Relaxed structures from a DFT study of In on Cd's site at the Cd core of the 30° Shockley partial in CdTe (F-43m)

They can include metastable forms and reference structures, such as a clean host or a free molecule. Learned potentials proposed many of the starting structures, and made any amorphous part.

The defect in the dipole's cell (Cd287InTe288, charge -1), relaxed in r2SCAN:
576
Lattice="24.8616 -22.7179 1.0841 23.4425 22.7179 -1.3517 0 0 18.5481" pbc="T T T"
Cd 33.191 11.883 -0.666
Te 30.511 10.957 -0.563
Te 19.816 7.056 -0.484
Te 22.483 10.841 -0.482
Cd 17.088 11.753 -0.547
Cd 25.164 11.795 -0.481
Te 17.121 14.617 -0.547
Te 25.174 14.639 -0.46
Cd 19.814 15.552 -0.469
Cd 27.85 15.617 -0.503
Te 27.915 7.069 -0.438
Cd 22.497 7.992 -0.438
Cd 30.592 8.147 -0.431
Te 19.877 18.405 -0.39
Te 27.895 18.451 -0.419
Cd 22.573 19.371 -0.37
Cd 27.914 4.175 -0.285
Te 30.895 -0.503 -0.11
Cd 17.452 0.372 -0.051
Cd 25.526 0.455 -0.12
Cd 33.543 0.458 -0.11
Te 20.359 -4.254 0.131
Te 28.431 -4.27 0.073
Cd 23.019 -3.316 0.065
Cd 31.107 -3.33 0.114
Te 36.62 -4.221 0.204
Te 17.772 -8.037 0.347
Cd 36.6 -7.099 0.327
Cd 15.05 -3.246 0.347
In 31.039 4.936 0.273
Cd 12.425 -7.072 0.616
Cd 39.322 -3.377 0.606
Te 9.745 -8.018 0.73
Te 12.405 -4.276 0.692
Cd 7.137 -3.281 0.85
Te 39.575 -0.501 0.899
Te 47.584 -0.501 0.856
Cd 44.937 0.467 0.916
Te 7.233 -0.447 0.966
Cd 4.598 0.501 1.088
Te 4.871 3.334 1.327
Cd 7.595 4.252 1.339
Cd 39.944 4.374 1.323
Te 7.656 7.105 1.444
Te 39.932 7.178 1.404
Cd 37.213 0.784 1.56
Te 13.118 3.175 1.62
Cd 10.375 7.975 1.557
Cd 34.597 8.185 1.642
Te 34.565 10.995 1.642
Cd 13.071 11.781 1.645
Te 37.256 3.531 1.658
Te 15.765 7.031 1.739
Cd 15.777 4.163 1.788
Cd 18.445 7.97 1.827
Te 18.446 10.83 1.777
Te 26.509 10.86 1.836
Cd 21.13 11.77 1.832
Cd 29.173 11.846 1.785
Te 21.156 14.622 1.849
Te 29.18 14.68 1.811
Te 21.258 3.299 1.943
Te 23.867 7.077 1.886
Te 31.963 7.277 1.912
Cd 26.549 8.016 1.86
Cd 23.841 15.578 1.862
Te 23.895 18.422 1.942
Cd 26.58 19.404 1.907
Cd 13.601 0.303 1.994
Cd 23.927 4.237 1.982
Te 29.279 3.249 2.067
Te 26.877 -0.515 2.201
Cd 21.515 0.472 2.181
Cd 29.535 0.456 2.218
Te 18.876 -0.485 2.263
Te 34.888 -0.507 2.257
Cd 24.398 -18.445 2.441
Te 24.378 -4.269 2.389
Te 32.502 -4.27 2.444
Cd 27.047 -3.338 2.38
Te 21.715 -19.422 2.511
Te 24.474 -15.609 2.529
Cd 27.161 -14.658 2.503
Te 27.18 -11.816 2.527
Cd 29.868 -10.886 2.544
Te 21.784 -8.034 2.546
Te 29.856 -8.04 2.5
Cd 24.456 -7.099 2.489
Cd 35.191 -3.355 2.488
Cd 19.018 -3.307 2.458
Cd 19.172 -14.62 2.621
Te 35.248 -11.874 2.625
Cd 21.824 -10.86 2.571
Cd 32.543 -7.123 2.552
Te 16.38 -4.278 2.632
Te 19.15 -11.803 2.668
Te 37.947 -8.063 2.659
Cd 16.439 -7.085 2.676
Cd 13.802 -10.823 2.848
Te 13.772 -8.016 2.919
Cd 40.641 -7.155 2.851
Te 40.694 -4.288 2.922
Cd 43.408 -3.368 3.014
Cd 11.127 -3.279 3.039
Cd 8.415 -7.074 3.061
Te 8.442 -4.253 3.15
Te 43.582 -0.518 3.221
Cd 40.966 0.513 3.223
Te 11.19 -0.474 3.332
Cd 8.58 0.533 3.266
Te 3.263 -0.471 3.399
Cd 0.615 0.481 3.451
Te 41.19 3.314 3.621
Te 8.949 3.343 3.665
Cd 38.584 8.098 3.744
Te 33.101 3.332 3.91
Cd 11.72 4.173 3.868
Cd 35.656 4.37 3.935
Te 11.703 7.041 3.9
Te 35.916 7.18 3.939
Te 14.41 10.823 3.977
Cd 33.179 11.875 3.969
Cd 14.402 7.947 4.053
Te 30.504 10.943 4.117
Cd 17.093 11.761 4.091
Te 17.124 14.623 4.088
Cd 27.85 15.621 4.137
Te 17.208 3.277 4.151
Te 19.819 7.067 4.159
Te 27.889 7.086 4.197
Cd 22.5 8 4.199
Cd 30.533 8.117 4.188
Te 22.483 10.848 4.155
Cd 25.164 11.799 4.155
Te 25.174 14.642 4.178
Cd 19.817 15.555 4.168
Te 19.878 18.407 4.246
Te 27.896 18.455 4.216
Te 25.268 3.295 4.323
Cd 19.877 4.219 4.25
Cd 27.929 4.239 4.322
Cd 22.574 19.371 4.267
Te 14.906 -0.506 4.505
Te 22.875 -0.485 4.509
Te 30.913 -0.52 4.534
Cd 25.529 0.47 4.496
Cd 33.49 0.663 4.546
Cd 17.528 0.467 4.586
Cd 28.408 -18.444 4.734
Te 28.431 -4.268 4.708
Cd 23.028 -3.312 4.703
Te 25.71 -19.403 4.754
Cd 20.427 -18.437 4.838
Te 28.492 -15.6 4.819
Cd 25.836 -10.874 4.846
Te 25.812 -8.037 4.811
Cd 28.491 -7.105 4.811
Te 20.373 -4.265 4.776
Te 36.622 -4.224 4.841
Cd 31.113 -3.342 4.752
Te 20.474 -15.609 4.931
Cd 23.152 -14.65 4.852
Cd 31.193 -14.675 4.851
Te 23.157 -11.817 4.887
Te 31.216 -11.823 4.865
Cd 33.917 -10.922 4.944
Te 33.917 -8.055 4.879
Cd 20.437 -7.089 4.871
Cd 17.801 -10.868 4.998
Te 17.777 -8.05 4.989
Cd 36.599 -7.103 4.962
Cd 15.032 -3.284 4.951
Te 15.127 -11.801 5.154
Cd 39.323 -3.382 5.243
Cd 12.422 -7.083 5.256
Te 9.74 -8.022 5.373
Te 12.398 -4.277 5.355
Cd 7.141 -3.286 5.48
Te 39.583 -0.504 5.541
Te 47.579 -0.5 5.493
Cd 44.932 0.467 5.548
Te 7.249 -0.45 5.591
Cd 4.611 0.502 5.723
Cd 12.495 0.299 5.832
Cd 39.906 4.372 5.932
Te 4.882 3.334 5.963
Cd 7.611 4.247 5.996
Te 39.937 7.175 6.049
Te 7.662 7.101 6.09
Cd 37.222 0.775 6.194
Te 13.032 3.166 6.187
Te 37.205 3.525 6.205
Cd 10.385 7.955 6.24
Cd 34.52 8.117 6.236
Cd 32.005 4.226 6.319
Te 34.53 10.933 6.276
Cd 13.067 11.785 6.283
Cd 15.744 4.068 6.446
Te 15.741 6.966 6.379
Te 31.903 7.077 6.448
Te 18.436 10.81 6.414
Cd 29.161 11.863 6.437
Te 23.86 7.08 6.527
Cd 18.412 7.945 6.467
Cd 26.536 8.026 6.501
Te 26.5 10.867 6.479
Cd 21.118 11.761 6.469
Te 21.152 14.614 6.485
Te 29.171 14.689 6.459
Cd 23.837 15.575 6.5
Cd 26.583 19.401 6.546
Te 21.256 3.295 6.591
Te 29.333 3.305 6.625
Cd 23.916 4.239 6.627
Te 23.896 18.42 6.579
Te 26.878 -0.487 6.834
Te 34.872 -0.5 6.834
Cd 21.524 0.466 6.814
Cd 29.527 0.484 6.798
Te 18.885 -0.485 6.896
Te 24.391 -4.255 7.029
Cd 27.062 -3.317 7.013
Te 21.714 -19.423 7.148
Cd 24.397 -18.444 7.078
Cd 27.159 -14.657 7.138
Te 29.856 -8.038 7.135
Cd 24.46 -7.087 7.127
Te 32.503 -4.274 7.085
Cd 35.187 -3.358 7.116
Cd 18.995 -3.313 7.077
Te 24.473 -15.608 7.165
Te 27.18 -11.815 7.164
Cd 21.826 -10.856 7.21
Cd 29.867 -10.885 7.178
Te 21.79 -8.029 7.19
Cd 32.545 -7.128 7.187
Cd 19.178 -14.622 7.262
Te 35.25 -11.887 7.274
Te 19.152 -11.804 7.309
Te 37.947 -8.061 7.295
Cd 16.422 -7.088 7.303
Te 16.361 -4.282 7.263
Cd 13.768 -10.86 7.479
Cd 40.643 -7.157 7.487
Te 13.759 -8.047 7.554
Te 40.697 -4.291 7.558
Cd 43.41 -3.367 7.65
Cd 8.41 -7.076 7.702
Cd 11.087 -3.218 7.672
Te 8.427 -4.258 7.791
Te 43.586 -0.518 7.859
Cd 8.645 0.424 7.906
Cd 40.973 0.514 7.863
Te 3.268 -0.473 8.03
Cd 0.619 0.48 8.083
Te 11.235 -0.486 8.163
Te 41.165 3.319 8.233
Te 8.929 3.279 8.314
Cd 38.578 8.112 8.373
Cd 11.702 4.028 8.527
Cd 35.846 4.408 8.562
Te 11.711 6.945 8.553
Te 35.897 7.209 8.558
Te 14.405 10.808 8.607
Cd 33.176 11.858 8.604
Cd 14.382 7.933 8.676
Te 30.517 10.875 8.726
Cd 17.087 11.753 8.724
Te 17.122 14.616 8.723
Te 17.192 3.223 8.797
Te 33.274 3.317 8.755
Te 19.811 7.055 8.792
Te 27.885 7.089 8.831
Cd 22.49 7.998 8.837
Cd 30.554 8.039 8.752
Te 22.473 10.845 8.794
Cd 25.152 11.798 8.796
Te 25.169 14.641 8.818
Cd 19.814 15.552 8.802
Cd 27.843 15.624 8.785
Te 25.308 3.3 8.944
Cd 19.842 4.202 8.884
Cd 27.969 4.255 8.917
Te 19.879 18.405 8.881
Te 27.892 18.456 8.861
Cd 22.574 19.372 8.902
Te 14.866 -0.564 8.968
Te 30.882 -0.505 9.145
Cd 25.529 0.473 9.142
Cd 33.494 0.528 9.137
Te 22.875 -0.479 9.151
Cd 17.451 0.367 9.224
Te 28.431 -4.261 9.344
Cd 23.022 -3.309 9.338
Te 25.713 -19.404 9.388
Cd 28.411 -18.444 9.366
Te 25.815 -8.033 9.447
Cd 28.494 -7.102 9.447
Te 20.363 -4.253 9.406
Cd 31.11 -3.337 9.385
Cd 20.409 -18.439 9.466
Te 28.488 -15.6 9.454
Cd 23.155 -14.651 9.491
Cd 31.186 -14.669 9.484
Te 23.159 -11.817 9.524
Te 31.215 -11.817 9.501
Cd 25.838 -10.871 9.483
Te 33.919 -8.046 9.517
Cd 20.431 -7.077 9.506
Te 36.624 -4.216 9.471
Te 20.476 -15.612 9.571
Cd 17.799 -10.859 9.631
Cd 33.914 -10.909 9.575
Te 17.769 -8.041 9.622
Cd 36.603 -7.098 9.597
Cd 15.047 -3.255 9.622
Te 15.122 -11.792 9.789
Cd 12.417 -7.086 9.889
Cd 39.329 -3.386 9.879
Te 9.738 -8.042 10.007
Te 12.401 -4.288 9.967
Cd 7.136 -3.282 10.126
Te 47.585 -0.5 10.128
Te 39.594 -0.51 10.179
Te 7.232 -0.449 10.241
Cd 44.939 0.467 10.185
Cd 4.597 0.501 10.362
Te 4.871 3.334 10.602
Cd 7.595 4.251 10.614
Cd 39.946 4.374 10.577
Te 7.656 7.104 10.718
Te 39.928 7.177 10.678
Cd 37.23 0.759 10.824
Cd 10.375 7.973 10.832
Te 13.113 3.171 10.895
Te 37.249 3.512 10.872
Cd 34.541 8.118 10.893
Te 34.53 10.932 10.917
Cd 13.073 11.775 10.916
Te 15.762 7.029 11.014
Cd 29.178 11.822 11.048
Cd 15.771 4.161 11.064
Cd 31.94 4.29 11.066
Te 31.902 7.112 11.076
Cd 18.441 7.971 11.102
Te 18.44 10.83 11.052
Te 26.504 10.861 11.111
Cd 21.122 11.773 11.109
Te 21.15 14.624 11.124
Te 29.18 14.657 11.084
Cd 23.834 15.58 11.138
Te 21.263 3.299 11.215
Te 29.314 3.291 11.242
Cd 23.932 4.237 11.246
Te 23.862 7.078 11.16
Cd 26.539 8.021 11.155
Te 23.891 18.424 11.217
Cd 26.574 19.411 11.184
Cd 13.595 0.299 11.265
Te 18.877 -0.489 11.538
Te 26.883 -0.487 11.474
Te 34.876 -0.511 11.466
Cd 21.515 0.472 11.455
Cd 29.537 0.468 11.453
Cd 24.398 -18.444 11.709
Te 24.389 -4.255 11.662
Te 32.502 -4.271 11.717
Cd 19.012 -3.313 11.731
Cd 27.059 -3.319 11.653
Te 21.714 -19.422 11.771
Te 24.475 -15.608 11.803
Cd 27.162 -14.657 11.776
Te 27.181 -11.815 11.8
Cd 21.823 -10.856 11.844
Cd 29.868 -10.885 11.817
Te 21.788 -8.029 11.82
Te 29.856 -8.037 11.772
Cd 24.459 -7.087 11.762
Cd 32.545 -7.129 11.827
Cd 35.192 -3.373 11.755
Cd 19.171 -14.62 11.895
Te 35.248 -11.876 11.9
Te 19.148 -11.802 11.941
Te 37.951 -8.07 11.925
Cd 16.422 -7.103 11.949
Te 16.375 -4.293 11.906
Cd 13.768 -10.861 12.122
Cd 40.645 -7.162 12.124
Te 13.756 -8.048 12.19
Te 40.702 -4.295 12.194
Cd 8.411 -7.085 12.333
Cd 43.415 -3.372 12.287
Cd 11.124 -3.287 12.312
Te 8.439 -4.263 12.424
Te 43.596 -0.522 12.495
Cd 8.58 0.532 12.54
Cd 40.983 0.507 12.505
Te 11.188 -0.481 12.607
Te 3.261 -0.467 12.674
Cd 0.612 0.483 12.724
Te 8.948 3.342 12.94
Te 41.201 3.312 12.868
Cd 38.588 8.11 13.016
Cd 11.719 4.172 13.143
Cd 35.858 4.414 13.213
Te 11.702 7.04 13.175
Te 35.903 7.21 13.208
Cd 33.181 11.862 13.25
Cd 14.4 7.946 13.328
Te 14.408 10.822 13.253
Te 17.206 3.275 13.423
Te 33.296 3.3 13.385
Te 19.818 7.068 13.433
Cd 30.563 8.043 13.419
Te 22.477 10.849 13.429
Te 30.52 10.877 13.361
Cd 17.091 11.759 13.368
Cd 25.157 11.799 13.43
Te 17.123 14.622 13.365
Cd 19.815 15.554 13.446
Cd 27.847 15.621 13.401
Cd 19.874 4.219 13.519
Te 27.895 7.08 13.473
Cd 22.498 8.003 13.475
Te 25.171 14.642 13.451
Te 19.877 18.406 13.524
Te 27.894 18.454 13.487
Cd 22.572 19.372 13.544
Te 25.302 3.296 13.573
Cd 27.965 4.241 13.559
Te 14.905 -0.511 13.775
Te 22.88 -0.481 13.783
Te 30.887 -0.515 13.788
Cd 25.534 0.469 13.787
Cd 33.5 0.507 13.784
Cd 17.526 0.465 13.859
Te 25.706 -19.401 14.026
Cd 28.405 -18.444 14.008
Te 20.374 -4.263 14.048
Te 28.43 -4.263 13.982
Cd 23.03 -3.31 13.977
Cd 31.113 -3.348 14.025
Cd 20.439 -18.435 14.101
Te 28.491 -15.601 14.093
Cd 31.193 -14.676 14.125
Cd 23.153 -14.648 14.125
Te 31.216 -11.824 14.138
Cd 25.837 -10.871 14.118
Te 25.813 -8.034 14.083
Cd 20.436 -7.087 14.143
Cd 28.491 -7.103 14.084
Te 36.636 -4.239 14.097
Te 20.474 -15.607 14.204
Te 23.158 -11.815 14.158
Cd 33.917 -10.924 14.219
Te 33.918 -8.057 14.154
Cd 36.605 -7.117 14.229
Cd 15.029 -3.29 14.222
Cd 17.801 -10.864 14.27
Te 17.774 -8.047 14.262
Te 15.123 -11.794 14.429
Cd 12.42 -7.094 14.527
Cd 39.335 -3.388 14.515
Te 9.738 -8.037 14.644
Te 12.397 -4.287 14.626
Cd 7.138 -3.287 14.751
Te 39.601 -0.513 14.815
Te 47.582 -0.5 14.769
Cd 44.936 0.468 14.827
Te 7.246 -0.451 14.864
Cd 4.61 0.503 14.998
Cd 12.498 0.297 15.105
Te 4.88 3.335 15.237
Cd 39.982 4.374 15.203
Cd 7.61 4.246 15.271
Te 39.937 7.177 15.318
Te 7.661 7.1 15.364
Cd 37.23 0.752 15.462
Te 13.034 3.164 15.461
Te 37.297 3.504 15.486
Cd 10.384 7.954 15.515
Cd 34.515 8.112 15.539
Te 34.535 10.931 15.556
Cd 13.066 11.784 15.559
Cd 15.745 4.069 15.72
Cd 32.004 4.212 15.748
Te 15.741 6.967 15.654
Te 31.895 7.09 15.732
Cd 18.412 7.945 15.742
Te 18.435 10.811 15.69
Te 26.504 10.859 15.744
Cd 21.119 11.76 15.749
Cd 29.162 11.851 15.662
Te 29.174 14.679 15.712
Te 23.87 7.082 15.795
Cd 26.553 8.016 15.806
Te 21.151 14.614 15.762
Cd 23.836 15.575 15.774
Cd 26.582 19.401 15.819
Te 21.261 3.295 15.852
Te 29.306 3.275 15.874
Cd 23.921 4.243 15.869
Te 23.895 18.42 15.854
Te 34.893 -0.55 16.087
Te 26.881 -0.496 16.116
Cd 21.525 0.466 16.089
Cd 29.537 0.464 16.099
Te 18.886 -0.483 16.169
Te 24.388 -4.259 16.302
Cd 27.058 -3.326 16.296
Te 21.711 -19.421 16.42
Cd 24.394 -18.444 16.352
Te 24.472 -15.608 16.438
Cd 27.159 -14.658 16.411
Te 27.179 -11.816 16.436
Te 29.854 -8.04 16.407
Cd 24.46 -7.09 16.401
Te 32.501 -4.273 16.358
Cd 35.201 -3.4 16.378
Cd 18.995 -3.31 16.35
Cd 19.177 -14.619 16.534
Te 35.249 -11.888 16.549
Cd 21.828 -10.856 16.483
Cd 29.866 -10.887 16.451
Te 21.789 -8.029 16.461
Cd 32.541 -7.128 16.46
Te 16.36 -4.279 16.536
Te 19.154 -11.801 16.579
Te 37.945 -8.062 16.571
Cd 16.422 -7.085 16.578
Cd 13.77 -10.856 16.762
Te 13.759 -8.044 16.829
Cd 40.641 -7.159 16.765
Te 40.696 -4.293 16.838
Cd 43.408 -3.368 16.927
Cd 11.087 -3.22 16.942
Cd 8.41 -7.076 16.971
Te 8.426 -4.258 17.061
Te 43.59 -0.519 17.135
Cd 40.977 0.515 17.146
Cd 8.645 0.425 17.178
Te 3.268 -0.474 17.305
Te 11.234 -0.487 17.434
Cd 0.619 0.481 17.36
Te 41.183 3.319 17.529
Te 8.93 3.28 17.587
Cd 38.58 8.115 17.649
Cd 11.704 4.028 17.801
Cd 35.936 4.402 17.842
Te 11.711 6.945 17.827
Te 35.908 7.208 17.843
Te 14.404 10.811 17.885
Te 33.439 3.22 18.031
Cd 14.382 7.935 17.951
Te 17.199 3.227 18.069
Te 14.867 -0.555 18.24
Te 25.253 3.279 18.205
Cd 19.852 4.203 18.153
Te 22.868 -0.487 18.425
Cd 28.408 -18.445 18.641
Te 25.71 -19.403 18.663
Cd 20.423 -18.438 18.75
Te 28.487 -15.6 18.728
Te 25.814 -8.038 18.721
Cd 28.494 -7.108 18.722
Te 20.476 -15.61 18.844
Cd 23.154 -14.651 18.764
Cd 31.184 -14.67 18.758
Te 23.159 -11.818 18.797
Te 31.213 -11.818 18.774
Cd 25.838 -10.874 18.756
Cd 33.911 -10.907 18.849
Te 33.916 -8.045 18.79
Cd 20.433 -7.078 18.78
Cd 17.807 -10.855 18.904
Te 15.133 -11.787 19.064
